Computed values

a free-standing (100) film of 6 cation layers cut from antipolar orthorhombic (Pbca) Hf0.5Zr0.5O2, indexed on a 10.0 × 5.2 × 5.1 Å cell, Hf and Zr in alternate planes, with 1 HCl taken up on each face per 27 Å² cell / r²SCAN+rVV10 (remark: not checked against measurements; sensitive to the arrangement of H; the k-mesh can miss a band edge) / bulk-referenced electron affinity (average of the two surfaces) 3.89 eV